First-principles data

compound; symmetry; functional; result
SrMoON2; #1; r2SCAN+SOC; r2SCAN band gap with spin-orbit coupling 1.11 eV
Cu(HSeO3)2; #14; r2SCAN; second-order elastic constant C46 10.1 GPa
Zr5Ge2Bi2; #64; r2SCAN; "shear modulus 35.5 GPa; Young's modulus 95.6 GPa; Poisson ratio (ν) 0.35; theoretical density 8.49 g/cm^3; K 105 GPa; universal anisotropy factor AU 3.8"
Ca3GaSn3; #12; r2SCAN; formation energy from the elements -0.64 eV/atom
NdCuAl; P-62m; r2SCAN; "distance between the nearest copper and aluminum atoms 2.61 Å; distance between the nearest neodymium and copper atoms 2.97 Å"
Ti5Sn3As; #193; r2SCAN; "imaginary part of the interband dielectric function at 0.5 eV 49; imaginary part of the interband dielectric function at 0.75 eV 37; imaginary part of the interband dielectric function at 1 eV 32; imaginary part of the interband dielectric function at 1.25 eV 30; imaginary part of the interband dielectric function at 1.5 eV 23; imaginary part of the interband dielectric function at 2 eV 16"
CoPdPt3; #12; r2SCAN; DOS(EF) 0.98 per eV per atom
NaTbF4; #141; r2SCAN; "⟨V_Bader⟩(Na) 7.9 Å³; ⟨V_Bader⟩(Tb) 13.2 Å³; ⟨V_Bader⟩(F) 14.4 Å³"